DFT results

Au2La3Ni7 (R-3m) by r2SCAN => reflectance dip wavelength 400 nm, reflectance at the dip 51 %